DFT results

| formula | space group | system | method | remark | result | experimental value |
|---|---|---|---|---|---|---|
| Ti8Ru3Pd | P4/mmm | neutral Ti vacancy (site 3 of 4), 48-atom cell, from the pure elements | PBEsol | - | defect formation energy 3.6 eV | - |
| HoCuAs<sub>2</sub> | P4/nmm | - | r2SCAN | - | D(E) averaged from about 0.2 eV below to about 0.2 eV above E<sub>F</sub> 0.302 states/eV per atom; spin polarization around the Fermi energy -25.47 %; largest atomic spin magnetic moment 3.832 μB | - |
| Ba<sub>2</sub>AgSbO<sub>6</sub> | I4/m | neutral antimony-site vacancy, 50-atom cell | LDA | - | calculated energy of the lowest unoccupied state relative to the highest occupied state 0.000 eV | - |
| GaBSb<sub>2</sub> | R3m | - | r2SCAN+rVV10 | - | D(E) averaged from about 0.4 eV below to about 0.4 eV above E<sub>F</sub> 0.063 states/eV per atom | - |
| K2NiF4-type Ca<sub>2</sub>SiO<sub>4</sub> | I4/mmm | (100) facet, 3.6 Å film | r2SCAN | - | γ<sub>surf</sub> 1.1 J m⁻² | - |
| LaIrO<sub>5</sub> | C2/c | - | r2SCAN | - | lattice parameter a 9.254 Å; cell length b 6.632 Å; cell length c 7.615 Å; interaxial angle β in the conventional cell 114.1 deg | - |
| NiTi | Pnma | (001) facet, 10.1 Å film | HSEsol | - | calculated E<sub>g</sub> 0.0 eV | bulk NiTi (austenite, Pm-3m): band gap = 0 eV (metallic, no gap) |
| SrNiCuGa | R3m | lithium on the copper site, 1 in 8 | PET-OMat-S (machine-learned potential) | - | ΔE<sub>sub</sub> 0.1 eV | - |
| Zr<sub>2</sub>Ti<sub>2</sub>Se<sub>5</sub>Te<sub>3</sub> | P1 | arsenic on the tellurium site (site 2 of 3), 1 in 9 | r2SCAN+D3(BJ) | doubtful: it includes the strain energy of another functional's geometry | ΔE<sub>sub</sub> 0.9 eV | - |
| MgCdHgS3 | Cm | neutral Hg vacancy (site 2 of 2), 24-atom cell | PBEsol | doubtful: the moment doesn't fit the electron count, so bands are partly filled on this k-mesh | total spin moment m<sub>s</sub> of the cell 0.651 μB; largest atomic spin magnetic moment 0.111 μB | - |
| FeCo<sub>2</sub>PdNi<sub>4</sub> | Pmmm | - | MACE-MPA-0 (machine-learned potential) | - | atomic volume 12 Å³ per atom | - |
| LaMo<sub>23</sub>Ir<sub>8</sub> | I-4m2 | - | optB88-vdW | doubtful: the cell's symmetry or starting geometry may have kept it from a lower structure | D(E) averaged from about 0.4 eV below to about 0.4 eV above E<sub>F</sub> 1.138 states/eV per atom | - |
| NbRu<sub>3</sub>Ni<sub>2</sub>Al<sub>4</sub> | Amm2 | (010) facet, 8.4 Å film | HISS | doubtful: it includes the strain energy of another functional's geometry | γ<sub>surf</sub> 2.4 J m⁻² | - |
| MgBeSi<sub>2</sub>As<sub>2</sub>P<sub>2</sub> | C2 | - | HSE03 | - | atomic volume 20 Å³ per atom | - |
| PbGeSi<sub>14</sub>C<sub>4</sub> | P1 | - | LDA | doubtful: it includes the strain energy of another functional's geometry | mixing energy relative to GeSi<sub>7</sub>C<sub>2</sub> and PbSi<sub>7</sub>C<sub>2</sub> in the Cm structure 0.605 meV/atom | - |
| LaY<sub>3</sub>Au<sub>2</sub> | P4/mmm | - | PBEsol | - | D(E) averaged from about 0.4 eV below to about 0.4 eV above E<sub>F</sub> 1.025 states/eV per atom; G<sub>H</sub> 27.97 GPa; VRH-averaged elastic modulus E 71.64 GPa; elastic stiffness constant C<sub>11</sub> 97.45 GPa; elastic stiffness constant C<sub>12</sub> 42.08 GPa; elastic stiffness constant C<sub>13</sub> 38.64 GPa | - |